Calculated properties

zinc hexafluorotitanate (space group Fm3̄m) (biaxially strained by +3% in the (001) plane) was studied in PET-MAD-S 1.6 (machine-learned potential), where its E_strain equals 15.03 meV per atom and its direction-averaged in-plane stress σip (positive for tension) equals 4.967 GPa. Within vdW-DF3-opt2, N₄Sc₅ (space group R3̄m) is found to have an electronic DOS in a window of about ±0.2 eV centered on the Fermi energy of 0.294 states/eV per atom. CsMg₂NaSb₂ (space group P3̄m1) (constrained to the CsNaCd₂Sb₂ lattice) was studied in LAK, where its computed band gap equals 1.4 eV. Within GGA-PBEsol, tin diselenide (space group I4/mcm) is found to have a wavenumber of the lowest-lying optical phonon at the Brillouin zone centre (negative if imaginary) of -59.54 cm-1.